Calculated properties

Formula; Space group; Functional; Result
TaWCrMn; F-43m; r2SCAN; "average Bader volume of Ta 14.0 Å^3; average Bader volume of W 17.3 Å^3; average Bader volume of Cr 11.6 Å^3; average Bader volume of Mn 12.6 Å^3"
ordered NbAs0.5P0.5; Imm2; r2SCAN; "average Bader volume of Nb 14.5 Å^3; average Bader volume of As 19.6 Å^3; average Bader volume of P 18.5 Å^3"
Y6Rh5Ga; Immm; r2SCAN; "average Bader volume of Y 14.9 Å^3; average Bader volume of Rh 26.3 Å^3; average Bader volume of Ga 24.2 Å^3"
SrZnIn; C2/m; r2SCAN; "average Bader volume of Sr 20.8 Å^3; average Bader volume of Zn 25.6 Å^3; average Bader volume of In 33.3 Å^3"